First-principles data

Task: estimate the r²SCAN result for Y2PdN2 (I4/mmm).
Answer: permittivity at 633 nm (ε1) -0.74 and permittivity at 633 nm (ε2) 9.4

Task: estimate the r²SCAN result for Ca3Al2Ge4 (C2/m).
Answer: permittivity at 633 nm (ε1) 13 and permittivity at 633 nm (ε2) 25

Task: estimate the r²SCAN result for La3MgZn4 (R-3m).
Answer: permittivity at 633 nm (ε1) -9.7 and permittivity at 633 nm (ε2) 26

Task: estimate the r²SCAN result for Mg6Ga2Al (C2/m).
Answer: permittivity at 633 nm (ε1) -34 and permittivity at 633 nm (ε2) 21

Q: What does r²SCAN give for Pd5GeBi (P4/mmm)?
A: The permittivity at 633 nm (ε1) is -7.2 and the permittivity at 633 nm (ε2) is 22.

Q: What does r²SCAN give for BiPtInO6 (P42nm)?
A: The permittivity at 633 nm (ε1) is 9.0 and the permittivity at 633 nm (ε2) is 3.6.

Task: estimate the r2SCAN+rVV10 result for La4IrPtSe2 (P2/m).
Answer: permittivity at 633 nm (ε1) 4.9 and permittivity at 633 nm (ε2) 3.9

Q: What does r²SCAN give for LaScGaAl (F-43m)?
A: The permittivity at 633 nm (ε1) is -1.8 and the permittivity at 633 nm (ε2) is 28.

Task: estimate the r²SCAN result for YCu3Zn2 (Cmmm).
Answer: permittivity at 633 nm (ε1) -14 and permittivity at 633 nm (ε2) 7.8

Task: estimate the r²SCAN result for ordered Mg0.5Zn0.5Au (P4/mmm).
Answer: permittivity at 633 nm (ε1) -21 and permittivity at 633 nm (ε2) 25

Q: What does r2SCAN+rVV10 give for Y6SnSb5 (C2/m)?
A: The permittivity at 633 nm (ε1) is 5.1 and the permittivity at 633 nm (ε2) is 8.9.

Q: What does r2SCAN+rVV10 give for Y4ZrSb5 (I4/m)?
A: The permittivity at 633 nm (ε1) is 9.3 and the permittivity at 633 nm (ε2) is 13.

Q: What does r²SCAN give for TiCr2Ni9 (P4/mmm)?
A: The permittivity at 633 nm (ε1) is 1.5 and the permittivity at 633 nm (ε2) is 43.

Q: What does r²SCAN give for Sr2YPt9 (R-3m)?
A: The permittivity at 633 nm (ε1) is -8.5 and the permittivity at 633 nm (ε2) is 21.

Task: estimate the r²SCAN result for La5Ni2Te (I4/mcm).
Answer: permittivity at 633 nm (ε1) -1.2 and permittivity at 633 nm (ε2) 15

Q: What does r²SCAN give for WIr3 (Pmmn)?
A: The permittivity at 633 nm (ε1) is 17 and the permittivity at 633 nm (ε2) is 38.